Crystal	Space group	System	Theory	Diffusion barrier of lithium vacancies along the easiest route, computed with a machine-learning force field (MLFF) [eV]
LiBe3BO5	P21	ion: Li, by: vacancy, directions: 1	a learned potential (on structures that it relaxed and DFT didn't)	2.29